DFT results

compound & symmetry & functional & volume [Å³ per atom] \\
\hline
Hg3ZnTe4 & Pm & PET-MAD-S 1.6+D3(BJ) (machine-learned potential) & 33 \\